Relaxed structures from a DFT study of an ordered monolayer of the carboxylic acid C13H26O2 (R-COOH → RCOO* + H*, R = dodecyl, H* on a surface anion) on bare α-Al2O3(1-102)

They can include metastable forms, forms that only their symmetry keeps from distorting, and reference structures, such as a clean host or a free molecule. Many lattices were held, and may come from another functional. Learned potentials proposed many of the starting structures, and made any amorphous part.

A slab (12 Al, 13 C, 26 H and 20 O atoms), relaxed in rev-vdW-DF2 with the first 10 atoms held:
71
Lattice="4.1846 -2.2544 0 2.4292 4.5089 0 0 0 48" pbc="T T F"
O 1.942 0.214 1
O 2.412 2.869 1
Al 1.066 1.7 1.405
Al 4.136 2.955 1.405
O 3.613 -1.349 1.92
O 4.373 1.151 1.92
Al 2.884 0.315 2.686
Al 6.163 1.457 2.686
O 1.775 1.754 3.135
O 3.791 3.577 3.135
O 3.475 -0.101 4.425
O 5.49 1.717 4.43
Al 5.284 -0.202 4.821
Al 4.414 3.182 4.817
O 1.233 0.344 5.539
O 2.915 2.348 5.55
Al 3.034 0.646 6.26
Al 2.169 4.014 6.258
O 2.844 -1.282 6.599
O 4.85 0.531 6.627
O 2.337 0.88 7.985
O 2.761 3.637 7.962
Al 2.141 -1.008 8.288
Al 5.446 0.1 8.371
O 4.672 1.811 9.039
O 3.915 -0.714 9.16
Al 3.18 1.008 9.828
Al 6.432 2.021 9.807
O 2.149 2.449 10.055
O 1.666 -0.2 10.222
H 1.956 -0.891 10.869
O 5.61 2.321 11.525
O 3.898 0.845 11.59
C 4.996 1.304 12.04
H 1.816 1.93 12.876
H 3.319 3.93 13.129
C 5.613 0.645 13.248
C 2.54 3.728 13.887
H 4.809 0.393 13.963
H 3.894 -2.043 14.164
H 3.628 2.109 14.839
H 2.58 -0.28 14.91
C 3.189 3.087 15.111
C 1.839 -0.514 15.702
H 2.423 2.868 15.882
H 1.382 0.457 15.975
H 5.474 2.463 16.647
H 4.341 0.124 16.689
C 2.564 -1.087 16.918
C 3.613 -0.131 17.486
H 4.255 3.175 17.708
H 3.127 0.825 17.761
H 0.673 0.618 18.423
H 1.948 2.795 18.47
C 4.363 -0.685 18.697
C 5.401 0.284 19.262
H 3.635 -0.945 19.491
H 4.905 1.238 19.528
H 2.456 1.042 20.216
H 3.732 3.216 20.277
C 1.957 1.993 20.483
C 2.986 2.965 21.058
H 1.221 1.734 21.269
H 2.487 3.92 21.313
H 4.211 1.476 22.038
H 3.056 -0.83 22.111
C 3.708 2.427 22.294
C 2.296 -1.097 22.865
H 2.96 2.174 23.069
H 1.807 -0.16 23.18
H 2.823 -1.512 23.739

A slab (12 Al, 13 C, 26 H and 20 O atoms), relaxed in rev-vdW-DF2 with the first 10 atoms held:
71
Lattice="4.1846 -2.2544 0 2.4292 4.5089 0 0 0 48" pbc="T T F"
O 1.942 0.214 1
O 2.412 2.869 1
Al 1.066 1.7 1.405
Al 4.136 2.955 1.405
O 3.613 -1.349 1.92
O 4.373 1.151 1.92
Al 2.884 0.315 2.686
Al 6.163 1.457 2.686
O 1.775 1.754 3.135
O 3.791 3.577 3.135
O 3.475 -0.101 4.427
O 5.49 1.718 4.428
Al 5.286 -0.201 4.821
Al 4.412 3.181 4.816
O 1.232 0.346 5.543
O 2.912 2.347 5.546
Al 3.037 0.645 6.259
Al 2.168 4.013 6.257
O 2.836 -1.286 6.595
O 4.851 0.542 6.63
O 2.35 0.888 7.982
O 2.758 3.618 7.961
Al 2.147 -1.01 8.288
Al 1.278 2.354 8.37
O 3.936 -0.718 9.075
O 4.689 1.82 9.118
Al 3.18 0.982 9.819
Al 6.44 2.024 9.817
O 1.674 -0.232 10.15
O 2.167 2.443 10.097
H 1.951 -0.914 10.807
O 3.568 -1.683 11.502
O 3.852 0.56 11.575
C 4.094 -0.611 12.005
H 2.435 2.715 12.779
H 1.308 0.47 13.032
C 0.776 1.42 13.214
C 1.761 2.505 13.627
H 5.412 1.193 13.845
H 4.262 -1.062 14.046
H 4.327 3.236 14.526
H 3.055 1.073 14.592
C 2.56 2.032 14.843
C 3.616 3.012 15.346
H 3.139 3.975 15.608
H 1.864 1.796 15.674
H 3.717 -0.793 16.313
H 4.877 1.527 16.288
C 4.383 2.48 16.557
C 2.993 -1.056 17.11
H 2.499 -0.105 17.387
H 3.663 2.225 17.36
H 2.49 4.206 18.041
H 1.335 1.875 18.089
C 3.751 -1.606 18.318
C 4.79 -0.638 18.882
H 5.456 2.639 19.114
H 4.295 0.314 19.154
H 1.846 0.113 19.823
H 3.125 2.285 19.892
C 1.35 1.064 20.097
C 2.382 2.03 20.675
H 0.617 0.8 20.885
H 1.886 2.983 20.938
H 3.607 0.53 21.638
H 4.89 2.727 21.721
C 3.109 1.481 21.903
C 4.134 2.458 22.477
H 2.364 1.226 22.68
H 3.651 3.394 22.802
H 4.664 2.032 23.344

A slab (12 Al, 13 C, 26 H and 20 O atoms), relaxed in rev-vdW-DF2 with the first 10 atoms held:
71
Lattice="4.1846 -2.2544 0 2.4292 4.5089 0 0 0 48" pbc="T T F"
O 1.942 0.214 1
O 2.412 2.869 1
Al 1.066 1.7 1.405
Al 4.136 2.955 1.405
O 3.613 -1.349 1.92
O 4.373 1.151 1.92
Al 2.884 0.315 2.686
Al 6.163 1.457 2.686
O 1.775 1.754 3.135
O 3.791 3.577 3.135
O 3.475 -0.101 4.425
O 5.489 1.717 4.43
Al 5.285 -0.201 4.821
Al 4.413 3.182 4.817
O 1.233 0.345 5.539
O 2.915 2.348 5.55
Al 3.034 0.646 6.26
Al 2.169 4.015 6.259
O 2.844 -1.281 6.599
O 4.85 0.532 6.627
O 2.337 0.88 7.984
O 2.761 3.638 7.961
Al 2.141 -1.008 8.289
Al 5.444 0.102 8.37
O 4.673 1.816 9.042
O 3.915 -0.715 9.159
Al 3.176 1.013 9.817
Al 6.432 2.02 9.813
O 2.142 2.448 10.049
O 1.667 -0.201 10.22
H 1.947 -0.874 10.885
O 3.893 0.867 11.56
O 5.663 2.283 11.564
C 4.999 1.275 12.035
H 1.227 1.755 13.093
C 5.497 0.586 13.278
H 2.372 3.098 13.433
H 4.62 3.123 14.116
H 3.59 0.8 14.275
C 4.656 0.982 14.503
C 4.862 2.431 14.948
H 5.935 2.596 15.167
H 4.912 0.307 15.34
H 1.616 0.423 15.89
H 2.952 2.65 15.942
C 4.025 2.786 16.177
C 1.823 -0.305 16.7
H 2.893 -0.174 16.954
H 4.244 2.063 16.988
H 5.204 -0.074 17.689
H 6.509 2.173 17.659
C 0.965 0.029 17.92
C 1.21 1.429 18.481
H 2.28 1.539 18.743
H 3.584 3.789 18.715
H 3.466 -0.62 19.443
H 4.562 1.648 19.464
C 4.535 -0.502 19.703
C 4.772 0.902 20.257
H 0.549 1.007 20.498
H 5.844 1.023 20.502
H 3.951 3.374 21.231
H 2.857 1.11 21.253
C 3.932 1.23 21.492
C 4.177 2.641 22.029
H 4.145 0.491 22.289
H 5.252 2.763 22.252
H 2.274 2.865 23.076
C 3.355 2.965 23.275
H 1.109 -0.516 23.626
H 3.604 2.279 24.102

A slab (12 Al and 18 O atoms), relaxed in rev-vdW-DF2 with the first 10 atoms held:
30
Lattice="4.1846 -2.2544 0 2.4292 4.5089 0 0 0 48" pbc="T T F"
O 1.942 0.214 1
O 2.412 2.869 1
Al 1.066 1.7 1.405
Al 4.136 2.955 1.405
O 3.613 -1.349 1.92
O 4.373 1.151 1.92
Al 2.884 0.315 2.686
Al 6.163 1.457 2.686
O 1.775 1.754 3.135
O 3.791 3.577 3.135
O 3.476 -0.106 4.431
O 5.486 1.72 4.431
Al 1.105 2.051 4.821
Al 4.407 3.18 4.821
O 1.232 0.343 5.533
O 2.91 2.347 5.533
Al 3.037 0.64 6.245
Al 2.166 4.018 6.245
O 2.842 -1.285 6.631
O 4.85 0.542 6.631
O 2.367 0.932 7.932
O 2.778 3.618 7.932
Al 2.166 -1.022 8.372
Al 5.442 0.122 8.372
O 3.956 -0.718 9.151
O 4.711 1.784 9.15
Al 3.079 0.99 9.691
Al 2.434 4.246 9.691
O 1.737 -0.187 10.097
O 2.19 2.478 10.098

A slab (36 Al, 26 C, 52 H and 58 O atoms), relaxed in rev-vdW-DF2 with the first 30 atoms held:
172
Lattice="12.5537 -6.7633 0 2.4292 4.5089 0 0 0 48" pbc="T T F"
O 10.311 -4.295 1
O 6.126 -2.041 1
O 10.781 -1.64 1
O 1.942 0.214 1
O 6.597 0.615 1
O 2.412 2.869 1
Al 9.435 -2.809 1.405
Al 12.505 -1.554 1.405
Al 5.251 -0.554 1.405
Al 8.32 0.701 1.405
Al 1.066 1.7 1.405
Al 4.136 2.955 1.405
O 11.982 -5.858 1.92
O 7.798 -3.603 1.92
O 12.742 -3.358 1.92
O 3.613 -1.349 1.92
O 8.558 -1.104 1.92
O 4.373 1.151 1.92
Al 11.253 -4.194 2.686
Al 14.532 -3.052 2.686
Al 7.069 -1.94 2.686
Al 10.348 -0.797 2.686
Al 2.884 0.315 2.686
Al 6.163 1.457 2.686
O 10.144 -2.755 3.135
O 12.16 -0.932 3.135
O 5.96 -0.501 3.135
O 7.975 1.322 3.135
O 1.775 1.754 3.135
O 3.791 3.577 3.135
O 11.845 -4.607 4.426
O 13.858 -2.794 4.43
O 7.664 -2.362 4.433
O 9.674 -0.534 4.436
O 3.471 -0.102 4.424
O 5.486 1.719 4.424
Al 9.475 -2.458 4.822
Al 12.79 -1.329 4.815
Al 5.279 -0.199 4.821
Al 8.585 0.929 4.821
Al 1.104 2.051 4.82
Al 4.412 3.181 4.817
O 9.609 -4.162 5.547
O 11.288 -2.157 5.549
O 5.413 -1.912 5.528
O 7.094 0.091 5.53
O 1.23 0.344 5.539
O 2.909 2.346 5.548
Al 7.219 -1.612 6.241
Al 10.53 -0.483 6.245
Al 6.347 1.763 6.248
Al 11.415 -3.858 6.255
Al 3.027 0.642 6.269
Al 2.182 4 6.266
O 11.232 -5.792 6.592
O 13.221 -3.974 6.637
O 7.019 -3.539 6.633
O 9.045 -1.722 6.634
O 2.832 -1.284 6.599
O 4.837 0.552 6.622
O 6.539 -1.318 7.914
O 11.171 -0.891 7.938
O 6.918 1.37 7.937
O 10.722 -3.632 8.002
O 2.335 0.885 7.989
O 2.766 3.624 7.974
Al 10.576 -5.533 8.271
Al 2.166 -1.021 8.317
Al 6.264 -3.25 8.353
Al 9.636 -2.177 8.365
Al 5.44 0.166 8.378
Al 1.274 2.346 8.387
O 8.157 -2.987 9.145
O 13.047 -2.694 9.057
O 3.927 -0.69 9.095
O 8.876 -0.47 9.105
O 12.276 -5.224 9.179
O 4.709 1.831 9.159
Al 7.253 -1.268 9.645
Al 10.691 -0.257 9.628
Al 14.798 -2.506 9.837
Al 3.185 0.979 9.846
Al 11.555 -3.482 9.862
Al 6.565 2.047 9.896
O 5.939 -2.466 10.052
O 10.536 -2.01 10.082
O 6.374 0.205 10.103
O 2.152 2.426 10.083
O 1.646 -0.222 10.198
O 10.015 -4.66 10.275
H 10.29 -5.358 10.916
H 1.92 -0.882 10.875
O 12.265 -3.618 11.6
O 14.015 -2.181 11.56
O 3.717 -1.667 11.586
O 3.835 0.587 11.584
C 4.205 -0.554 12.021
C 13.326 -3.132 12.104
H 6.354 -2.194 12.244
H 3.241 2.704 12.786
H 5.905 0.268 12.933
C 5.229 -0.581 13.126
H 8.498 -3.181 13.179
C 6.006 -1.892 13.246
C 13.777 -3.664 13.437
H 13.402 -4.698 13.513
H 5.329 -2.702 13.573
H 0.635 -0.292 13.699
C 2.736 3.163 13.654
H 7.809 -0.907 13.923
H 4.698 -0.352 14.072
H 13.247 -3.081 14.219
C 8.08 -3.033 14.195
C 7.193 -1.786 14.202
H 5.174 2.095 14.205
H 10.597 -4.36 14.298
H 7.46 -3.927 14.41
H 2.821 1.365 14.838
C 3.163 2.417 14.916
H 9.846 -2.067 14.984
C 4.676 2.43 15.133
C 9.218 -2.951 15.212
H 6.835 -1.595 15.233
C 10.108 -4.194 15.279
H 2.586 -1.037 15.302
H 9.478 -5.086 15.47
H 7.054 1.066 15.476
H 12.587 -5.538 15.638
H 2.652 2.84 15.802
H 11.806 -3.196 16.174
H 8.787 -2.769 16.216
H 4.698 0.535 16.174
C 5.122 1.552 16.303
C 11.162 -4.075 16.38
C 6.64 1.438 16.432
C 12.046 -5.307 16.576
H 4.648 -2.063 16.581
H 8.973 -0.019 16.622
H 13.835 -1.678 16.787
H 1.986 0.232 17.048
H 4.692 1.939 17.246
H 10.651 -3.851 17.337
H 6.622 -0.481 17.427
H 13.669 -4.224 17.503
C 8.616 0.335 17.609
C 7.098 0.512 17.559
C 13.047 -5.116 17.717
H 6.665 -3.187 17.772
H 10.975 -1.142 17.767
C 1.409 0.452 17.967
H 3.225 4.06 18.17
H 8.611 -1.627 18.517
H 3.941 -0.693 18.464
H 6.735 0.897 18.531
H 12.493 -4.88 18.646
C 9.081 -0.638 18.691
C 10.599 -0.806 18.754
H 8.637 -4.328 18.94
H 2.966 1.595 18.933
H 13.017 -2.222 18.977
C 2.379 0.677 19.129
C 3.329 -0.497 19.36
H 10.624 -2.787 19.619
H 2.771 -1.42 19.591
H 8.711 -0.295 19.677
C 11.057 -1.791 19.831
C 12.578 -1.901 19.935
H 1.8 0.877 20.049
H 10.596 -5.437 20.199
H 4.018 -0.305 20.198
H 12.884 -2.629 20.703
H 10.64 -1.479 20.807

A slab (36 Al, 26 C, 52 H and 58 O atoms), relaxed in rev-vdW-DF2 with the first 30 atoms held:
172
Lattice="12.5537 -6.7633 0 2.4292 4.5089 0 0 0 48" pbc="T T F"
O 10.311 -4.295 1
O 6.126 -2.041 1
O 10.781 -1.64 1
O 1.942 0.214 1
O 6.597 0.615 1
O 2.412 2.869 1
Al 9.435 -2.809 1.405
Al 12.505 -1.554 1.405
Al 5.251 -0.554 1.405
Al 8.32 0.701 1.405
Al 1.066 1.7 1.405
Al 4.136 2.955 1.405
O 11.982 -5.858 1.92
O 7.798 -3.603 1.92
O 12.742 -3.358 1.92
O 3.613 -1.349 1.92
O 8.558 -1.104 1.92
O 4.373 1.151 1.92
Al 11.253 -4.194 2.686
Al 14.532 -3.052 2.686
Al 7.069 -1.94 2.686
Al 10.348 -0.797 2.686
Al 2.884 0.315 2.686
Al 6.163 1.457 2.686
O 10.144 -2.755 3.135
O 12.16 -0.932 3.135
O 5.96 -0.501 3.135
O 7.975 1.322 3.135
O 1.775 1.754 3.135
O 3.791 3.577 3.135
O 11.845 -4.613 4.423
O 13.863 -2.789 4.424
O 7.657 -2.358 4.437
O 9.666 -0.533 4.433
O 3.472 -0.107 4.429
O 5.493 1.722 4.426
Al 13.657 -4.707 4.816
Al 9.479 -2.46 4.822
Al 12.786 -1.331 4.821
Al 5.283 -0.195 4.815
Al 8.59 0.926 4.822
Al 4.408 3.178 4.819
O 9.6 -4.166 5.53
O 11.282 -2.161 5.526
O 5.415 -1.905 5.55
O 7.094 0.098 5.548
O 1.232 0.342 5.546
O 2.914 2.346 5.538
Al 11.408 -3.867 6.245
Al 7.231 -1.618 6.247
Al 10.538 -0.492 6.246
Al 3.015 0.642 6.261
Al 6.355 1.774 6.257
Al 2.173 4.013 6.264
O 11.227 -5.795 6.621
O 13.226 -3.972 6.595
O 7.013 -3.537 6.638
O 9.04 -1.719 6.637
O 2.834 -1.289 6.633
O 4.84 0.557 6.591
O 10.772 -3.6 7.932
O 6.538 -1.309 7.94
O 11.157 -0.896 7.92
O 2.379 0.925 7.969
O 6.924 1.318 8.001
O 2.756 3.567 7.984
Al 13.813 -4.384 8.306
Al 5.42 0.149 8.271
Al 10.575 -5.498 8.374
Al 6.305 -3.296 8.369
Al 9.696 -2.187 8.363
Al 2.13 -1.029 8.381
O 3.993 -0.736 9.048
O 8.151 -2.989 9.117
O 13.124 -2.729 9.092
O 12.375 -5.199 9.154
O 8.873 -0.468 9.15
O 4.735 1.744 9.172
Al 7.327 -1.358 9.634
Al 10.813 -0.275 9.655
Al 3.192 0.837 9.817
Al 2.36 4.333 9.841
Al 11.536 -3.524 9.89
Al 6.585 2.097 9.869
O 10.107 -4.701 10.077
O 5.944 -2.45 10.087
O 10.536 -2.027 10.074
O 1.71 -0.243 10.077
O 2.214 2.382 10.202
O 6.441 0.165 10.266
H 5.693 0.01 10.898
H 1.495 2.216 10.851
O 3.924 0.332 11.518
O 12.41 -3.477 11.592
O 14.234 -2.129 11.597
O 3.612 -1.902 11.61
C 13.133 -2.539 12.101
C 3.419 -0.73 12.062
H 9.968 -4.486 12.424
H 10.911 -0.941 12.524
H 1.516 -0.593 12.846
C 11.816 -0.64 13.085
C 2.541 -0.552 13.272
H 2.903 1.569 13.26
H 8.961 -2.467 13.378
C 12.659 -1.897 13.377
H 7.373 -3.249 13.47
H 12.062 -2.63 13.944
H 5.069 3.076 13.927
C 8.305 -3.065 14.043
H 13.538 -1.603 13.972
C 2.744 0.773 14.007
H 13.215 -5.522 14.285
C 8.995 -4.395 14.351
H 8.037 -0.296 14.394
H 6.415 -1.003 14.489
H 3.676 0.725 14.601
H 2.062 3.265 14.838
C 1.575 1.167 14.908
H 9.905 -4.194 14.952
C 7.367 -0.889 15.047
H 10.768 -0.511 14.99
C 7.988 -2.263 15.303
H 7.187 1.888 15.566
C 1.817 2.505 15.605
H 1.379 0.381 15.66
H 5.556 1.207 15.673
H 12.283 -3.745 15.8
H 8.922 -2.127 15.884
H 7.313 -2.853 15.955
H 13.721 -1.682 16.247
C 6.527 1.267 16.203
H 2.716 2.427 16.247
C 13.188 -3.767 16.439
C 7.122 -0.134 16.352
H 3.96 -0.512 16.887
H 8.082 -0.055 16.9
C 13.403 -2.379 17.044
H 11.311 -1.856 17.01
H 6.458 -0.74 17.001
H 2.329 -1.178 17.055
H 12.967 -4.493 17.242
H 10.214 -4.25 17.375
C 3.33 -1.16 17.529
C 6.338 1.936 17.564
C 12.156 -1.817 17.726
H 14.242 -2.417 17.767
H 4.885 -2.544 18.082
H 10.228 0.137 18.065
C 9.889 -4.887 18.219
H 5.689 1.296 18.193
H 3.212 1.553 18.33
H 9.071 -2.229 18.442
H 1.593 0.839 18.511
H 11.866 -2.469 18.571
C 8.608 -4.309 18.82
C 3.222 -0.547 18.927
C 2.611 0.852 18.934
H 10.706 -4.841 18.967
H 6.654 -2.365 19.09
C 8.741 -2.86 19.289
H 4.228 -0.519 19.386
H 7.868 -0.185 19.497
H 2.617 -1.218 19.566
H 10.71 -0.432 19.667
C 7.442 -2.292 19.862
H 2.543 1.263 19.954
H 9.541 -2.791 20.051
C 7.562 -0.842 20.326
H 7.103 -2.926 20.701
H 6.606 -0.462 20.72
H 8.316 -0.742 21.124

A slab (36 Al, 26 C, 52 H and 58 O atoms), relaxed in rev-vdW-DF2 with the first 30 atoms held:
172
Lattice="-5.94 9.0178 0 -6.6137 -2.2544 0 0 0 48" pbc="T T F"
O -4.201 0.615 1
O -2.243 2.468 1
O -8.386 2.869 1
O -6.427 4.723 1
O -10.612 6.977 1
O -5.957 7.378 1
Al -5.548 -0.554 1.405
Al -2.478 0.701 1.405
Al -6.662 2.955 1.405
Al -3.119 3.955 1.405
Al -10.847 5.209 1.405
Al -7.303 6.209 1.405
O -7.185 -1.349 1.92
O -6.425 1.151 1.92
O -4.756 3.16 1.92
O -8.941 5.415 1.92
O -3.996 5.66 1.92
O -8.181 7.914 1.92
Al -7.914 0.315 2.686
Al -4.635 1.457 2.686
Al -8.82 3.712 2.686
Al -5.485 4.824 2.686
Al -9.669 7.078 2.686
Al -6.391 8.221 2.686
O -4.839 -0.501 3.135
O -2.823 1.323 3.135
O -9.023 1.754 3.135
O -7.008 3.577 3.135
O -11.192 5.831 3.135
O -6.594 6.263 3.135
O -7.331 -0.105 4.429
O -5.309 1.722 4.427
O -9.491 3.972 4.425
O -4.895 4.401 4.429
O -9.075 6.661 4.429
O -7.069 8.488 4.432
Al -5.516 -0.194 4.814
Al -2.208 0.935 4.822
Al -6.386 3.178 4.822
Al -3.081 4.316 4.817
Al -10.572 5.426 4.817
Al -7.261 6.553 4.822
O -3.703 0.105 5.543
O -7.884 2.348 5.545
O -2.954 2.604 5.549
O -7.138 4.845 5.542
O -5.457 6.85 5.529
O -11.321 7.11 5.528
Al -9.513 7.407 6.23
Al -6.214 8.536 6.226
Al -7.778 0.645 6.267
Al -4.442 1.775 6.264
Al -8.613 4.007 6.275
Al -5.332 5.139 6.256
O -5.958 0.548 6.593
O -1.351 0.979 6.644
O -5.523 3.221 6.64
O -3.511 5.046 6.608
O -9.705 5.475 6.612
O -7.699 7.301 6.622
O -4.262 -1.3 7.915
O -5.985 5.406 7.941
O -5.586 8.116 7.899
O -8.424 0.92 7.98
O -3.875 1.338 8.002
O -8.038 3.58 8
Al -5.374 0.159 8.279
Al -9.537 2.378 8.328
Al -10.4 5.678 8.325
Al -7.052 6.831 8.338
Al -2.063 1.278 8.392
Al -6.21 3.52 8.407
O -6.795 -0.73 9.147
O -1.913 -0.446 9.132
O -6.074 1.76 9.116
O -10.249 4.017 9.092
O -8.589 6.06 9.08
O -4.38 3.812 9.179
Al -9.408 7.656 9.588
Al -5.948 8.742 9.627
Al -7.593 0.865 9.869
Al -4.237 2.09 9.882
Al -8.416 4.349 9.852
Al -5.229 5.471 9.906
O -6.204 6.991 10.05
O -2.453 2.042 10.124
O -6.649 4.299 10.108
O -10.821 6.57 10.065
O -4.363 0.129 10.208
O -8.605 2.416 10.186
H -5.093 -0.057 10.843
H -9.322 2.284 10.849
O -6.684 0.883 11.552
O -4.967 2.354 11.621
O -9.128 4.724 11.571
O -4.289 5.587 11.577
C -10.288 4.39 11.989
C -6.066 1.897 12.073
H -6.32 7.099 12.336
H -10.826 6.303 12.628
H -8.693 1.909 12.848
H -6.801 3.623 12.994
C -10.941 5.276 13.019
C -6.681 2.558 13.278
C -5.792 7.209 13.299
H -8.468 7.949 13.332
H -0.436 0.249 13.665
C -8.013 1.951 13.715
H -5.869 6.227 13.797
H -10.324 5.24 13.938
H -7.865 0.899 14.019
H -5.931 2.55 14.092
H -4.086 4.584 14.127
C -6.491 8.273 14.145
C -7.978 7.967 14.326
H -4.786 -0.359 14.499
H -8.701 3.808 14.58
H -8.089 6.942 14.735
H -2.688 0.956 14.827
C -8.697 2.73 14.838
C -3.523 4.518 15.078
H -6.005 8.357 15.137
C -2.766 -0.068 15.242
H -3.519 3.444 15.349
H -6.239 4.91 15.413
C -4.238 -0.422 15.462
H -8.112 2.648 15.773
H -10.25 7.536 15.781
H -6.975 0.145 15.874
H -4.224 6.394 15.891
H -2.252 -0.039 16.223
H -4.898 1.515 16.182
C -4.247 5.32 16.16
C -5.701 4.899 16.381
C -4.926 0.456 16.508
H -8.421 5.434 16.577
H -5.735 3.848 16.731
C -6.371 0.046 16.796
H -6.372 6.847 17.028
H -6.397 -1.03 17.057
H -3.692 5.243 17.115
H -2.454 2.872 17.255
H -4.341 0.418 17.448
C -6.441 5.796 17.373
C -7.913 5.428 17.561
H -6.964 1.932 17.682
H -10.641 6.007 17.73
C -7.022 0.852 17.922
H -7.988 4.387 17.933
H -8.582 7.402 18.14
C -1.865 2.725 18.181
H -1.927 1.643 18.408
H -5.926 5.766 18.353
C -8.655 6.363 18.517
H -4.577 3.287 18.664
C -10.127 5.999 18.711
H -6.437 0.72 18.853
H -6.259 8.806 18.914
H -9.057 2.342 19.098
H -10.203 4.958 19.083
H -4.852 -1.047 19.291
C -2.508 3.514 19.322
H -8.146 6.361 19.5
C -3.966 3.125 19.567
C -10.862 6.935 19.673
H -4.05 2.057 19.832
C -12.329 6.557 19.873
H -8.533 1.106 20.245
H -5.809 7.802 20.307
H -4.414 3.709 20.386
H -6.904 -1.756 20.546
H -10.341 6.934 20.648

A slab (36 Al and 54 O atoms), relaxed in rev-vdW-DF2 with the first 30 atoms held:
90
Lattice="-5.94 9.0178 0 -6.6137 -2.2544 0 0 0 48" pbc="T T F"
O -4.201 0.615 1
O -2.243 2.468 1
O -8.386 2.869 1
O -6.427 4.723 1
O -10.612 6.977 1
O -5.957 7.378 1
Al -5.548 -0.554 1.405
Al -2.478 0.701 1.405
Al -6.662 2.955 1.405
Al -3.119 3.955 1.405
Al -10.847 5.21 1.405
Al -7.303 6.209 1.405
O -7.185 -1.349 1.92
O -6.425 1.151 1.92
O -4.756 3.16 1.92
O -8.94 5.415 1.92
O -3.996 5.66 1.92
O -8.181 7.914 1.92
Al -7.914 0.315 2.686
Al -4.635 1.457 2.686
Al -8.82 3.712 2.686
Al -5.485 4.824 2.686
Al -9.669 7.078 2.686
Al -6.391 8.221 2.686
O -4.839 -0.501 3.135
O -2.823 1.322 3.135
O -9.023 1.754 3.135
O -7.008 3.577 3.135
O -11.192 5.831 3.135
O -6.594 6.263 3.135
O -7.323 -0.106 4.431
O -5.313 1.72 4.431
O -9.497 3.975 4.431
O -4.894 4.403 4.431
O -9.078 6.658 4.431
O -7.068 8.484 4.431
Al -5.509 -0.203 4.82
Al -2.207 0.927 4.82
Al -6.391 3.181 4.82
Al -3.08 4.306 4.82
Al -10.576 5.436 4.82
Al -7.265 6.561 4.82
O -3.703 0.094 5.532
O -7.888 2.348 5.532
O -2.953 2.598 5.532
O -7.137 4.853 5.531
O -5.459 6.857 5.532
O -11.322 7.107 5.532
Al -7.762 0.641 6.244
Al -4.448 1.764 6.244
Al -8.633 4.019 6.243
Al -5.332 5.15 6.243
Al -9.517 7.404 6.244
Al -6.204 8.528 6.244
O -5.949 0.543 6.63
O -1.343 0.97 6.63
O -5.528 3.225 6.63
O -3.519 5.052 6.63
O -9.712 5.48 6.63
O -7.704 7.306 6.63
O -4.247 -1.322 7.93
O -8.432 0.933 7.931
O -3.837 1.366 7.931
O -8.021 3.621 7.93
O -6.002 5.441 7.931
O -5.592 8.129 7.931
Al -5.356 0.122 8.371
Al -2.021 1.234 8.371
Al -9.54 2.377 8.371
Al -6.205 3.489 8.371
Al -10.39 5.743 8.371
Al -7.111 6.886 8.371
O -6.844 -0.716 9.15
O -1.903 -0.469 9.15
O -6.088 1.785 9.15
O -4.415 3.793 9.149
O -10.272 4.04 9.15
O -8.599 6.048 9.15
Al -7.719 0.989 9.689
Al -4.182 1.993 9.689
Al -8.366 4.247 9.689
Al -5.29 5.499 9.689
Al -9.474 7.753 9.689
Al -5.937 8.756 9.689
O -4.425 0.224 10.095
O -2.449 2.068 10.095
O -8.61 2.478 10.095
O -6.634 4.322 10.095
O -10.818 6.577 10.095
O -6.18 6.987 10.095
